First-principles data

| crystal | symmetry | functional | remark | result |
|---|---|---|---|---|
| W2S3O3 | C2/m, #12 | PET-MAD-S 1.6 (machine-learned potential) | - | bulk modulus 53 GPa |
| Ca4SiGeO8 | F222, #22 | vdW-DF-cx | doubtful: it includes the strain energy of another functional's geometry | formation energy -2.97 eV per atom |